Task: estimate the r2SCAN result for a (001)-oriented surface of bismuth selenide chloride (BiSeCl) (Pnma, orthorhombic).
Answer: surface energy σ 0.19 J m-2

Q: What does r2SCAN give for a (111)-oriented surface of Ta₇V₃O₂₀ (Cmmm, orthorhombic)?
A: The surface energy σ is 1.51 J m-2.

Task: estimate the r2SCAN result for BaSrPd2B2N2 (P4/nmm).
Answer: ρ_calc 6.45 g cm⁻³, cohesive energy 5.17 eV/atom and N(EF) 0.089 per eV per atom

Task: estimate the an optimally tuned hybrid with spin-orbit coupling result for ordered Ga₀.₅Al₀.₅N (P3m1, trigonal).
Answer: computed bandgap energy 4.92 eV

Task: estimate the HSE06 result for Ag₂In₂Te₃S (C2, monoclinic).
Answer: computed bandgap energy 1.06 eV

Q: What does r2SCAN give for a neutral O-site vacancy in Ba₂RuTaO₆ (Fm3̄m, cubic)?
A: The change in net magnetic moment per vacancy is 0.00 Bohr magnetons.

Task: estimate the r2SCAN result for BiB2AsO6 (P1).
Answer: ρ_calc 5.14 g cm⁻³, energy above the convex hull of competing phases 47 meV atom⁻¹ and cohesive energy 5.38 eV/atom

Task: estimate the r2SCAN+U result for orthorhombic perovskite CaCrO₃.
Answer: E_form -2.64 eV/atom

Task: estimate the r2SCAN result for Ta₃IrAl₂ (P6/mmm, hexagonal).
Answer: net magnetic moment μ 0.00 μ_B/atom

Task: estimate the HSE06+D3 result for Sn2GeWSe5 (Pc).
Answer: computed direct band gap 1.29 eV, computed E_gap with SO coupling 1.21 eV, ρ_calc 7.05 g cm⁻³ and energy above the convex hull of competing phases 47 meV atom⁻¹

Task: estimate the r2SCAN result for the (100) surface of NiPSe (Pbcn) (no spin).
Answer: E_vac − E_VBM 5.40 eV

Q: What does HSEsol give for SrZnOTe (P6₃mc, hexagonal)?
A: The volume is 22.8 Å^3/atom.

Q: What does r2SCAN give for CdZn₃In₂Al₂As₄S₄ (P1, triclinic)?
A: The bulk modulus B is 67 GPa.

Q: What does r2SCAN give for Zr₄Be₂Al₂C₇ (P3̄m1, trigonal)?
A: The modulus of rigidity is 113 GPa and the modulus of elasticity is 284 GPa.

Q: What does r2SCAN+rVV10 give for Ga2GeTe4 (R-3m)?
A: The modulus of rigidity is 15 GPa and the modulus of elasticity is 39 GPa.

Task: estimate the r2SCAN result for a (113)-oriented surface of Y₂Ge₅ (Pmmn, orthorhombic).
Answer: surface energy σ 0.93 J m-2